{"compound": "baddeleyite-type hafnium dioxide", "system": "N dopant on an O site paired with a S dopant on an O site, charge 0, spin 1/2, on the O site with 4 Hf at a mean 2.20 Å and the O site with 3 Hf at a mean 2.08 Å, about C1 symmetry, nucleus: Hf with 5 O at 2.06 to 2.25 Å, 1 N at 2.18 Å and 1 S at 2.59 Å, 2.18 Å from the atom with the most spin", "method": "PBEsol on HSE06 geometries", "remark": "this charge is never the stable one", "integrated spin magnetization in the atom's Voronoi volume [electrons]": 0.005}